[r²SCAN] Ti-doped Σ13 (510)[001] symmetric tilt grain boundary in fcc Al, solute swapped for an Al atom 3.0 Å from the plane of the boundary, one per 1.22 nm² of boundary area (remark: this method missed its lab check; may depend on the cell's size): ΔE_seg (bulk Al substitutional reference, negative = exothermic segregation) = -0.03 eV